First-principles data

According to r2SCAN, BaTiO3 [P4mm] (tetragonal perovskite structure, in tension along [100], other stresses relaxed) (remark: in r2SCAN the structure is unstable, or nearly so, even before it's strained) has an interatomic distance of the most elongated Ti-O neighbor pair at 27.5% strain in tension of 2.533 Å, an interatomic distance of the most elongated Ti-O neighbor pair at 30% strain in tension of 2.582 Å and an interatomic distance of the most elongated Ti-O neighbor pair at 32.5% strain in tension of 2.632 Å.